1. orthorhombic UReB4 (uranium rhenium boride) (space group Cmmm): r2SCAN density of states within about 0.4 eV of the Fermi level 0.632 states/eV per atom
2. ZrCoGe (space group Pnma), (010) surface, 7.8 Å film: WC work function 4.02 eV
3. trigonal Cu2SnP2 (copper tin phosphide) (space group P-3m1), (10-11) surface, 8.8 Å thick film: HISS computed band gap 0.00 eV
4. orthorhombic MgHgZnS3 (magnesium mercury zinc sulfide) (space group Imm2): r2SCAN volume 22.6 Å³ per atom
5. double perovskite Sr2ScNbO6 (space group P21/c), O-site Cl (ClO) (site 2 of 3), 1 of 24 replaced: DD-RSH-CAM (remark: doubtful) net spin moment of the cell 0.250 μB, largest spin moment on one atom 0.067 μB
6. Y2ScTe2 (space group P4/mbm), Hf substituting for Y, 1 in 12: PBEsol density of states within about 0.4 eV of the Fermi level 0.909 states/eV per atom
7. tetragonal Hf-Rh-Zn compound Hf2RhZn (space group P4/mmm): SevenNet-0 (machine-learned potential) elastic constant C11 119.1 GPa, elastic constant C12 132.6 GPa, elastic constant C13 119.8 GPa, elastic constant C33 132.8 GPa, elastic constant C44 18.68 GPa
8. SrTiF5 (space group C2/c), neutral F interstitial, 28-atom cell: r2SCAN largest shift of a host atom 1.267 Å